First-principles data

At the r2SCAN+rVV10 level, SnSb3As (Cc) shows a ⟨q_Bader⟩(Sn) of 0.36 e, a ⟨q_Bader⟩(Sb) of 0.02 e and a ⟨q_Bader⟩(As) of -0.43 e.
According to r2SCAN+rVV10, Ag3 S4 Te1 (Pmn2₁, No. 31) has a calculated band gap with SOC of 0.00 eV.
According to r2SCAN meta-GGA, Cu5 Si1 Zn2 (I4/mmm, No. 139) has a bulk modulus B of 147 GPa.
According to r2SCAN+U+rVV10, F12 Mn1 Sb2 (P1̄, No. 2) has a first-order pressure coefficient of the electronic gap of -77.0 meV/GPa, a calculated slope of E_g versus the natural logarithm of volume of 1.61 eV, a calculated a_V (lowest direct gap) of 1.58 eV, a logarithmic volume derivative of the magnetic moment of 0.00 and a bulk modulus under hydrostatic loading of 21.0 GPa.
At the r2SCAN meta-GGA level, Pd13 Pt2 (P1̄, No. 2) shows a magnitude of the Pd spin magnetic moment with spin-orbit coupling of 0.37 μ_B, a magnitude of the Pt spin magnetic moment with spin-orbit coupling of 0.44 μ_B and a total m_s (with SOC) of 5.38 μB per formula unit.
At the r2SCAN meta-GGA level, Os1 Ta6 V1 (I4/mmm, No. 139) shows a cell volume per atom of 17 Å^3/atom.
At the r2SCAN meta-GGA level, Gd3 Nb1 O7 (Pc, No. 7) shows a density of 7.26 g/cm³.
According to r2SCAN meta-GGA, Mn1 Rh1 Ti2 (P4/mmm, No. 123) has a ρλ along the worst axis of 40.1 ×10⁻¹⁶ Ω m².
At the r2SCAN+SOC level, C₄H₈O₂ (P1̄, No. 2) shows a SOC-induced valence-band spin splitting of 0.00 meV, a k-linear spin-splitting coefficient of the valence band of 0.00 eV Å, a spin-splitting energy ΔE (CB) of 0.00 meV and a conduction-band spin-splitting constant α of 0.00 eV Å.
At the HSE06 hybrid DFT level, Cl7 Cs3 Ge1 (P4/mbm, No. 127) shows a calculated E_g of 3.5 eV.
According to r2SCAN meta-GGA, ordered MnAs₀.₅P₀.₅ (P6̄m2, No. 187) has a V_zz(Mn) of -2.48 ×10²¹ V/m², an asymmetry parameter of the electric field gradient at Mn of 0.00, a Mn quadrupolar coupling constant C_Q (absolute value) of 19.8 MHz, a max. NQR freq. (Mn) of 5.94 MHz, a V_zz(As) of 0.36 ×10²¹ V/m² and an asymmetry parameter of the electric field gradient at As of 0.08.
According to r2SCAN meta-GGA, Li2 S4 Ta1 V1 (P6̄m2, No. 187) has a Fermi-level DOS including spin-orbit effects of 0.08 per eV per atom and a cohesive energy including spin-orbit coupling of 4.77 eV atom⁻¹.
According to r2SCAN meta-GGA, Au3 Pd12 Ti1 (P4/mmm, No. 123) has an elastic stiffness constant C11 of 214 GPa, an elastic stiffness constant C12 of 166 GPa, an elastic stiffness constant C13 of 159 GPa, an elastic stiffness constant C33 of 219 GPa, an elastic stiffness constant C44 of 74.3 GPa and an elastic stiffness constant C66 of 83.4 GPa.
According to r2SCAN meta-GGA, O24 P6 Sn3 W1 (R3, No. 146) has an elastic stiffness constant C11 of 122 GPa, an elastic stiffness constant C12 of 16.5 GPa, an elastic stiffness constant C13 of 42.0 GPa, an elastic stiffness constant C33 of 79.6 GPa, an elastic stiffness constant C44 of 44.9 GPa and an elastic stiffness constant C14 of -7.7 GPa.
At the r2SCAN+U level, Co3 O8 Ti1 (P6₃mc, No. 186) shows an energy above the convex hull of 176 meV atom⁻¹ and a density of 4.91 g/cm³.
At the r2SCAN+rVV10 level, Cs1 Li1 Se2 Sn1 (C2/m, No. 12) shows a V_zz(Cs) of -8.11 ×10²¹ V/m², an asymmetry parameter of the electric field gradient at Cs of 0.54, a Cs quadrupolar coupling constant C_Q (absolute value) of 0.673 MHz, a max. NQR freq. (Cs) of 0.140 MHz, a V_zz(Li) of -0.047 ×10²¹ V/m² and an asymmetry parameter of the electric field gradient at Li of 0.32.